Calculated properties

compound & space group & case & method & electron effective mass [electron masses] \\
\hline
MgCd3Zn3Te7 & R3m, no. 160 & - & PBEsol+D3(BJ) & 0.08 \\
InAl2Se3 & C2/m, no. 12 & - & MGGAC & 0.60 \\
CsLiMgS2 & C2/m, no. 12 & - & DFT (PBEsol) & 0.33 \\
LaZnAsO & R-3m & - & r2SCAN+D3(BJ) & 0.23 \\
antifluorite Li2O & - & +4.5% uniaxial strain along [111] & r2SCAN meta-GGA & 0.52 \\
SrBe2PAs & I4mm, no. 107 & - & HSE06 hybrid DFT & 0.36 \\
Pb2CdO2I2 & C2/m, no. 12 & - & rVV10 & 0.44 \\
Hf2SiS6 & P-31m, no. 162 & - & TASK & 0.43 \\